{"compound": "H-passivated Si(111) (initially one H per top-layer Si) with HF added at a coverage of 0.9 nm⁻²", "system": "recoil ejection of SiF from the surface, kick along the outward normal to the group SiF as a whole, which has 3 Si-Si bonds to the surface and whose Si lies 1.63 Å below the highest atom, 1.15 nm² cell at 0 K", "method": "PBEsol on r2SCAN geometries", "remark": "the same calculation in r2SCAN missed its lab check on differences between elements' cohesive energies", "frozen-atom removal energy (to take neutral SiF far away with every atom frozen) [eV]": 6.40}